Calculated properties

Fe2Ni5Al [I4/mmm]; r2SCAN meta-GGA; ε2 at 3 eV excluding the intraband (Drude) term: 12; ε2 at 5 eV excluding the intraband (Drude) term: 6.1
Hf3Ti2In4 [C2/m]; r2SCAN meta-GGA; largest on-site spin moment (sphere-integrated): 0.96 μ_B
Mg2IrAl3 [P63/mmc]; r2SCAN meta-GGA; real part of the dielectric function at 633 nm: 4.5; Im(ε) at 633 nm: 18
orthorhombic SrAg₂SiSe₄ [I222, #23]; r²SCAN+rVV10; electron DOS mass mde: 0.24 m_0; effective conduction band density of states (300 K): 2.9e+18 cm^-3; energy of the next conduction band above the lowest one: 1.50 eV; effective mass of holes: 0.35 m_0; DOS effective mass m*_DOS (holes): 0.37 m_0; Nv at 300 K: 5.6e+18 cm^-3
monoclinic Sr₂NiPtO₆ [Cm, #8]; r²SCAN+U; magnetic moment: 0.0 μB per atom
Ag3CrF7 [Cm]; r²SCAN+U; site-resolved magnetic moment (Cr): 2.34 μ_B
RbTlAl2Cl8 [R-3]; r²SCAN+rVV10; conduction-band effective mass: 0.73 m_0
monoclinic NiRu₃P₄ [Pm, #6]; r2SCAN meta-GGA; average net Bader charge per Ni atom: 0.27 e; average net Bader charge per Ru atom: 0.13 e; average net Bader charge per P atom: -0.17 e